Computed values

titanium trisulfide (space group #11), Agᵢ | a hydrogen-like model (on r2SCAN+rVV10's band mass) (remark: a hydrogen-like estimate) | donor ionization energy 0.09 eV | deepest defect level measured from the nearest band edge 0.09 eV
ordered MgGe₀.₅Si₀.₅N₂ (space group #31), Ag_{Si} | r2SCAN, against HSE06's band edges | donor ionization energy 3.87 eV | E_A − E_V 1.62 eV | deepest defect level measured from the nearest band edge 1.62 eV
Al₄GeO₈ (space group #12), Agᵢ | r2SCAN, against HSE06's band edges | donor ionization energy 0.57 eV | E_A − E_V 5.38 eV | deepest defect level measured from the nearest band edge 0.93 eV
AgGaTeS (space group #9), Bi_{S} | r2SCAN+rVV10, against HSE06's band edges | donor ionization energy 1.29 eV | E_A − E_V 1.01 eV | deepest defect level measured from the nearest band edge 0.62 eV
Cu2CdSnSe3S (space group Cm), interstitial C | r2SCAN, against HSE06's band edges | donor ionization energy 0.13 eV | deepest defect level measured from the nearest band edge 0.13 eV
MgGa2GeN4 (space group I-42m), interstitial Ni | r2SCAN, against HSE06's band edges | donor ionization energy 1.13 eV | deepest defect level measured from the nearest band edge 1.20 eV
Ga₄SiO₈ (space group #12), Mgᵢ | r2SCAN, against HSE06's band edges | donor ionization energy 0.90 eV | deepest defect level measured from the nearest band edge 0.90 eV
Y₃BiO₆ (space group #148), Znᵢ | r2SCAN, against HSE06's band edges | donor ionization energy 2.43 eV | E_A − E_V 2.48 eV | deepest defect level measured from the nearest band edge 1.41 eV
ordered Ga₀.₁₂₅Al₀.₈₇₅N (space group #8), Ge_{Ga} | r2SCAN, against HSE06's band edges | donor ionization energy 0.65 eV | deepest defect level measured from the nearest band edge 0.65 eV
ordered CdGeAs₀.₅P₁.₅ (space group #5), Gaᵢ | r2SCAN, against HSE06's band edges | donor ionization energy 0.11 eV | E_A − E_V 1.23 eV | deepest defect level measured from the nearest band edge 0.53 eV
SrMg₅P₄ (space group #164), Hᵢ | r2SCAN, against HSE06's band edges | donor ionization energy 0.87 eV | deepest defect level measured from the nearest band edge 0.87 eV | E_A − E_V 1.04 eV | formation energy of H_i⁺ at the VBM 0.52 eV
zinc orthotitanate (space group #74), Agᵢ | r2SCAN, against HSE06's band edges | donor ionization energy 0.35 eV | deepest defect level measured from the nearest band edge 0.75 eV
Pb₃ZrTi₂O₉ (space group #25), Sb_{Ti} | r2SCAN, against HSE06's band edges | donor ionization energy 0.84 eV | E_A − E_V 2.55 eV | deepest defect level measured from the nearest band edge 0.84 eV | defect luminescence band maximum 1.11 eV | classical carrier capture barrier ΔE_b 0.29 eV
Hg3ZnS4 (space group P-43m), interstitial Be | a hydrogen-like model (on r2SCAN+rVV10's band mass) (remark: a hydrogen-like estimate) | donor ionization energy 0.00 eV | deepest defect level measured from the nearest band edge 0.01 eV
Al₇BN₈ (space group #8), Feᵢ | r2SCAN, against HSE06's band edges | donor ionization energy 2.12 eV | E_A − E_V 4.39 eV | deepest defect level measured from the nearest band edge 2.12 eV
Cu₂P₇ (space group #12), Zr_{P} | r2SCAN, against HSE06's band edges | donor ionization energy 0.68 eV | E_A − E_V 1.21 eV | deepest defect level measured from the nearest band edge 0.60 eV
Ag₂AlBS₄ (space group #82), Pdᵢ | r2SCAN, against HSE06's band edges | donor ionization energy 2.43 eV | deepest defect level measured from the nearest band edge 0.80 eV
SnGe7Te8 (space group R3m), interstitial Fe | r2SCAN+rVV10, against HSE06's band edges | donor ionization energy 0.25 eV | deepest defect level measured from the nearest band edge 0.25 eV
YBiO3 (space group R3c), interstitial Sc | r2SCAN, against HSE06's band edges | donor ionization energy 1.43 eV | E_A − E_V 2.87 eV | deepest defect level measured from the nearest band edge 1.52 eV
Bi₂₄V₂O₄₁ (space group #16), Ru_{Bi} | r2SCAN, against HSE06's band edges | donor ionization energy 0.78 eV | E_A − E_V 2.31 eV | deepest defect level measured from the nearest band edge 1.07 eV
Cd5ZnO6 (space group C2/m), interstitial H | a hydrogen-like model (on r2SCAN's band mass) (remark: a hydrogen-like estimate) | donor ionization energy 0.00 eV | deepest defect level measured from the nearest band edge 0.00 eV
Ag₂HgGeTeSe₃ (space group #8), Liᵢ | a hydrogen-like model (on r2SCAN+rVV10's band mass) (remark: a hydrogen-like estimate) | donor ionization energy 0.01 eV | deepest defect level measured from the nearest band edge 0.01 eV
In₆MoO₁₂ (space group #148), Clᵢ | r2SCAN, against HSE06's band edges | donor ionization energy 2.17 eV | deepest defect level measured from the nearest band edge 1.50 eV | E_A − E_V 1.50 eV
Lu2Mo3O12 (space group Pbcn), Ga on Lu's site | r2SCAN, against HSE06's band edges | donor ionization energy 4.61 eV | deepest defect level measured from the nearest band edge 0.87 eV
Cd5Se4S (space group P3m1), Bi on S's site | r2SCAN+rVV10, against HSE06's band edges | donor ionization energy 1.06 eV | E_A − E_V 1.03 eV | deepest defect level measured from the nearest band edge 0.54 eV | defect luminescence band maximum 0.71 eV | classical carrier capture barrier ΔE_b 0.40 eV
protoenstatite (magnesium metasilicate), Ca_{Mg} | r2SCAN, against HSE06's band edges | donor ionization energy 5.69 eV | deepest defect level measured from the nearest band edge 0.94 eV
Ru2Si3 (space group Pbcn), interstitial Co | r2SCAN, against HSE06's band edges | donor ionization energy 0.41 eV | E_A − E_V 0.81 eV | deepest defect level measured from the nearest band edge 0.41 eV
β-vanadium pentoxide, Sn_{V} | r2SCAN+rVV10, against HSE06's band edges | donor ionization energy 1.98 eV | E_A − E_V 0.97 eV | deepest defect level measured from the nearest band edge 0.97 eV | defect luminescence band maximum 1.09 eV | classical carrier capture barrier ΔE_b 0.35 eV
BeCdGe₂As₄ (space group #82), Naᵢ | a hydrogen-like model (on r2SCAN's band mass) (remark: a hydrogen-like estimate) | donor ionization energy 0.01 eV | deepest defect level measured from the nearest band edge 0.01 eV
ordered Bi₂Te₁.₅Se₁.₅ (space group #160), Cdᵢ | a hydrogen-like model (on r2SCAN+rVV10's band mass) (remark: a hydrogen-like estimate) | donor ionization energy 0.00 eV | deepest defect level measured from the nearest band edge 0.00 eV
ZnAl₂GeN₄ (space group #121), Cuᵢ | a hydrogen-like model (on r2SCAN's band mass) (remark: a hydrogen-like estimate) | donor ionization energy 0.05 eV
SnGe2Si (space group I-42d), interstitial Al | a hydrogen-like model (on r2SCAN's band mass) (remark: a hydrogen-like estimate) | donor ionization energy 0.01 eV | deepest defect level measured from the nearest band edge 0.01 eV